First-principles data

## free-standing (111) slab of monoclinic (P21/c) ZrO₂ with 6 cation layers, bare
LDA on r2SCAN+rVV10 geometries results
remark: not checked against measurements
surface energy γ (mean of both faces): 1.52 J m⁻²
ΔE vs. bulk monoclinic (P21/c): 390.7 meV per cation
size of the vacuum-level shift from one face to the other: 0.00 eV

## vacuum-separated HfO₂ (112) slab containing 8 cation planes and constructed from the tetragonal structure (space group P42/nmc), indexed on a 3.6 × 3.6 × 5.2 Å cell, with 3 × (O added as a peroxide) on each face per 36 Å² cell
one-shot HSE06 on r2SCAN+rVV10 orbitals and geometries results
remark: not checked against measurements; it may have no barrier to the lower form; only metastable
surface energy γ (mean of both faces, relative to the crystal and free O2 at 0 K): 2.28 J m⁻²
relative energy ΔE taking the bulk m-phase (P21/c) and isolated O₂ at 0 K as zero: 802.5 meV per cation
energy to add oxygen from O₂ to the adsorbate-free film as peroxide, per added atom (negative if downhill): 0.445 eV
IE shift vs. bare film (from bulk Ev, avg. of both faces): 2.44 eV

## a free-standing (100) film of 6 cation layers cut from monoclinic (P21/c) Hf0.5Zr0.5O2, Hf and Zr in alternate planes, with 4 H2O taken up on each face per 27 Å² cell
one-shot HSE06 on r2SCAN+rVV10 orbitals and geometries results
remark: the same calculation in r2SCAN+rVV10 missed its lab check
surface energy γ (mean of both faces, relative to the crystal and free H2O at 0 K): -0.60 J m⁻²
binding energy per adsorbed H₂O relative to the pristine film (negative for favorable binding): -0.994 eV